Q: What does rev-vdW-DF2 give for cyclo[CCCH(O)CHCHCH] adsorbed on Ir(211)?
A: The shortest bond from adsorbate O to surface Ir is 1.99 Å, the shortest bond from adsorbate C to surface Ir is 2.01 Å, the O-C bond length within the adsorbate is 1.41 Å and the longest C-C bond length within the adsorbate is 1.55 Å.